Simulation summary

crystal, space group, case, theory, total magnetization of the cell [μB], maximum spin magnetic moment on a single atom [μB]
MgAg2SiS4, I-4, "neutral Si-on-S antisite, 32-atom cell", GGA-PBE, 2, 0.909